Simulation summary

Compound	Symmetry	Method	Volume [Å³ per atom]
Mn4OsIr2Ga	Pmm2	r²SCAN	14